half-Heusler TiCoSb (F-43m) by GW (G0W0@r2SCAN) => calculated band gap 1.32 eV
Cu5YBa2S6 (C2/m, monoclinic) by HSE06 => calculated band gap 1.83 eV
Cs2Ra2O3 (P21/c) by r2SCAN+rVV10 => mean Bader basin volume (Cs) 37.4 Å³, mean Bader basin volume (Ra) 32.5 Å³, mean Bader basin volume (O) 20.2 Å³
FeNa4Cl6F (F-43m, cubic) by r2SCAN+U+rVV10 => mean field temperature 4.7 K, Curie Weiss temperature -14 K, magnon bandwidth 0.97 meV, fastest magnon speed 0.81 km/s